With DFT-r2SCAN, we obtain for Ba₂AgAl₃Sn₄ [P4̄m2, tetragonal] a barium 5p occupation number per atom of 6.0, an occupied Ba 5p band center relative to the Fermi level of -14.24 eV, a silver 4d occupation number per atom of 9.8, an occupied Ag 4d band center relative to the Fermi level of -5.00 eV, an aluminum 3p occupation number per atom of 2.2 and an occupied Al 3p band center relative to the Fermi level of -3.84 eV. Calculations on VAu6Zn [P4/mmm] with DFT-r2SCAN yield a vanadium 3d occupation number per atom of 3.9, an occupied V 3d band center relative to the Fermi level of -1.21 eV, a gold 5d occupation number per atom of 9.7, an occupied Au 5d band center relative to the Fermi level of -4.68 eV, a zinc 3d occupation number per atom of 10 and an occupied Zn 3d band center relative to the Fermi level of -7.83 eV.